First-principles data

Formula, Functional, Wavenumber of the lowest-lying optical phonon at the Brillouin zone centre (negative if imaginary) [cm⁻¹]
silicon-III, modified Tersoff (force field), -99.04